At the r2SCAN meta-GGA level, a Zn atom (bonded to 4 O; 3.30 Å from the defect) at interstitial H (charge +1; as a hydroxyl; nearest metals Ga at 2.3 Å, Ga at 2.6 Å, Ga at 2.7 Å, Ga at 3.1 Å and Ga at 3.3 Å) in amorphous Ga-Zn oxide (Ga:Zn = 2:1) (remark: such values missed their lab check; a learned potential made the glass; includes a lasting rearrangement of the glass) shows a ⁶⁷Zn quadrupole coupling constant (C_Q) of -19.7 MHz and a quadrupolar asymmetry of 0.53. At the LAK on r2SCAN geometries level, a Zn atom (bonded to 4 O; 2.81 Å from the defect) at an O vacancy holding two H (charge 0; as two H on metals; the missing O was bonded to 1 Ga and 3 Zn; nearest metals Ga at 1.6 Å, Zn at 2.1 Å, Zn at 2.2 Å, Zn at 2.7 Å and Zn at 3.4 Å) in a-InGaZnO (In:Ga:Zn = 1:3:6) (remark: such values missed their lab check; a learned potential made the glass) shows a ⁶⁷Zn quadrupole coupling constant (C_Q) of 11.0 MHz. According to HSE06 on r2SCAN geometries, a Zn atom (bonded to 4 O; 3.65 Å from the defect) at interstitial H (charge +1; as a hydroxyl; nearest metals Zn at 2.4 Å, Zn at 2.4 Å, Zn at 2.5 Å, Zn at 2.6 Å and Zn at 2.8 Å) in amorphous Ga-Zn oxide (Ga:Zn = 1:5) (remark: such values missed their lab check; a learned potential made the glass; includes a lasting rearrangement of the glass) has a ⁶⁷Zn quadrupole coupling constant (C_Q) of -11.2 MHz. According to r2SCAN meta-GGA, a Zn atom (bonded to 3 O; to 4 O without the defect; 2.96 Å from the defect) at interstitial H (charge -1; as a hydroxyl; nearest metals Ga at 2.4 Å, Zn at 2.5 Å, Zn at 2.5 Å, Zn at 2.7 Å and Zn at 2.7 Å) in Ga-Zn-O in the amorphous phase (Ga:Zn at. ratio 1:2) (remark: such values missed their lab check; a learned potential made the glass; metals trap two of the electrons, and in HSE06 such forms are almost never as stable as charge +1; includes a lasting rearrangement of the glass) has a ⁶⁷Zn quadrupole coupling constant (C_Q) of 59.2 MHz and a quadrupolar asymmetry of 0.18. According to r2SCAN meta-GGA, a Zn atom (neighbours O at 1.87, 1.92, 1.99 and 2.43 Å; nearest metal Zn at 2.60 Å; 2.4 Å from the defect) at interstitial H (charge +1; as a hydroxyl; nearest metals Zn at 2.4 Å, Zn at 2.4 Å, Zn at 2.5 Å, In at 2.7 Å and Zn at 2.7 Å) in In-Zn-O in the amorphous phase (In:Zn at. ratio 1:5) (remark: such values missed their lab check; a learned potential made the glass) has a ⁶⁷Zn quadrupole coupling constant (C_Q) of 44.6 MHz and a quadrupolar asymmetry of 0.30. According to r2SCAN meta-GGA, a Zn atom (neighbours O at 1.94, 1.98, 2.01 and 2.10 Å; nearest metal Ga at 2.90 Å; 2.41 Å from the defect) at interstitial H (charge +1; as a hydroxyl; nearest metals Zn at 2.4 Å, In at 2.7 Å, In at 2.8 Å, Zn at 2.9 Å and Ga at 3.2 Å) in amorphous In-Ga-Zn oxide (In:Ga:Zn = 1:4:1) (remark: such values missed their lab check; a learned potential made the glass) has a ⁶⁷Zn quadrupole coupling constant (C_Q) of 33.4 MHz and a quadrupolar asymmetry of 0.13. At the LAK on r2SCAN geometries level, a Zn atom (bonded to 4 O; 3.97 Å from the defect) at interstitial H (charge -1; as a hydroxyl; nearest metals Zn at 2.3 Å, Zn at 2.4 Å, Zn at 2.5 Å, In at 2.9 Å and Zn at 2.9 Å) in a-InGaZnO (In:Ga:Zn = 5:1:6) (remark: such values missed their lab check; a learned potential made the glass; it may ionize in a larger cell; metals trap two of the electrons, and in HSE06 such forms are almost never as stable as charge +1; includes a lasting rearrangement of the glass) shows a ⁶⁷Zn quadrupole coupling constant (C_Q) of 19.6 MHz. At the LAK on r2SCAN geometries level, a Zn atom (bonded to 4 O; 2.45 Å from the defect) at interstitial H (charge +1; as a hydroxyl; nearest metals Zn at 2.3 Å, Zn at 2.4 Å, Zn at 2.5 Å, In at 2.6 Å and Zn at 2.7 Å) in In-Zn-O in the amorphous phase (In:Zn at. ratio 1:2) (remark: such values missed their lab check; a learned potential made the glass; includes a lasting rearrangement of the glass) shows a ⁶⁷Zn quadrupole coupling constant (C_Q) of 14.5 MHz. According to r2SCAN meta-GGA, a Zn atom (bonded to 4 O; 3.99 Å from the defect) at an O vacancy holding one H (charge -1; as H on metal; the missing O was bonded to 4 In; nearest metals In at 2.0 Å, In at 2.2 Å, In at 2.3 Å, In at 2.6 Å and Zn at 3.5 Å) in In-Zn-O in the amorphous phase (In:Zn at. ratio 2:1) (remark: such values missed their lab check; a learned potential made the glass; it may ionize in a larger cell; metals trap two of the electrons, and in HSE06 such forms are almost never as stable as charge +1) has a ⁶⁷Zn quadrupole coupling constant (C_Q) of 14.7 MHz and a quadrupolar asymmetry of 0.74. At the r2SCAN meta-GGA level, a Zn atom (bonded to 4 O at 1.90 to 2.05 Å) (the higher in coupling of 2 such) in amorphous In-Zn oxide (In:Zn = 1:3) (defect-free, quenched sample 6) (remark: such values missed their lab check; a learned potential made the glass) shows a ⁶⁷Zn quadrupole coupling constant (C_Q) of 21.5 MHz and a quadrupolar asymmetry of 0.87. At the r2SCAN meta-GGA level, a Zn atom (bonded to 4 O at 1.93 to 1.98 Å) in a-InGaZnO (In:Ga:Zn = 3:2:1) (defect-free, quenched sample 6) (remark: such values missed their lab check; a learned potential made the glass) shows a ⁶⁷Zn quadrupole coupling constant (C_Q) of -13.3 MHz and a quadrupolar asymmetry of 0.35. At the HSE06 on r2SCAN geometries level, a Zn atom (bonded to 4 O; 3.91 Å from the defect) at an O vacancy holding one H (charge +1; as H on metal; the missing O was bonded to 2 In and 1 Ga; nearest metals Ga at 1.9 Å, In at 2.3 Å, In at 2.3 Å, Zn at 3.0 Å and In at 3.7 Å) in a-InGaZnO (In:Ga:Zn = 1:2:1) (remark: such values missed their lab check; a learned potential made the glass) shows a ⁶⁷Zn quadrupole coupling constant (C_Q) of -14.9 MHz. According to LAK on r2SCAN geometries, a Zn atom (bonded to 4 O; 2.50 Å from the defect) at interstitial H (charge -1; as a hydroxyl; nearest metals Zn at 2.4 Å, Zn at 2.5 Å, Zn at 2.6 Å, Zn at 2.8 Å and In at 3.3 Å) in In-Zn-O in the amorphous phase (In:Zn at. ratio 1:1) (remark: such values missed their lab check; a learned potential made the glass; it may ionize in a larger cell; metals trap two of the electrons, and in HSE06 such forms are almost never as stable as charge +1) has a ⁶⁷Zn quadrupole coupling constant (C_Q) of 14.7 MHz. At the HSE06 on r2SCAN geometries level, a Zn atom (bonded to 5 O at 1.97 to 2.45 Å) in a-InGaZnO (In:Ga:Zn = 1:1:2) (defect-free, quenched sample 7) (remark: such values missed their lab check; a learned potential made the glass) shows a ⁶⁷Zn quadrupole coupling constant (C_Q) of 17.4 MHz. According to HSE06 on r2SCAN geometries, a Zn atom (bonded to 4 O at 1.91 to 2.01 Å) in Ga-Zn-O in the amorphous phase (Ga:Zn at. ratio 1:1) (defect-free, quenched sample 3) (remark: such values missed their lab check; a learned potential made the glass) has a ⁶⁷Zn quadrupole coupling constant (C_Q) of -13.1 MHz. According to HSE06 on r2SCAN geometries, a Zn atom (bonded to 4 O; 3.12 Å from the defect) at an O vacancy holding one H (charge -1; as H on metal; the missing O was bonded to 2 In, 1 Ga and 1 Zn; nearest metals In at 2.0 Å, In at 2.2 Å, Zn at 2.5 Å, Ga at 3.0 Å and Zn at 3.1 Å) in a-InGaZnO (In:Ga:Zn = 2:1:3) (remark: such values missed their lab check; a learned potential made the glass; metals trap two of the electrons, and in HSE06 such forms are almost never as stable as charge +1) has a ⁶⁷Zn quadrupole coupling constant (C_Q) of 30.4 MHz.